Computed values

At the HSE06 on r²SCAN geometries level, an O atom (bonded to 1 In, 1 Ga and 2 Zn; 3.83 Å from the defect) at an O vacancy with one H 2.1 Å away (charge -1; as H on metal; the missing O was bonded to 2 In, 1 Ga and 1 Zn; the metals nearest to the vacant site are In at 1.3 Å, In at 2.1 Å, Ga at 2.3 Å, Zn at 2.7 Å and Ga at 3.4 Å) in a-InGaZnO4 (cooling rate 3 K/ps) (remark: such values missed their lab check; a learned potential made the glass; metals trap two of the electrons, and in HSE06 such forms are almost never as stable as charge +1) shows a ¹⁷O C_Q of -2.82 MHz.